* rock salt GaN with Sc on 45.8% of the cation sites, stress-free, one quasi-random Ga26Sc22N48 cell: DFT-PBEsol (remark: the same calculation in r2SCAN+rVV10 missed its lab check) energy referenced to the wurtzite polymorph 166.2 meV per formula unit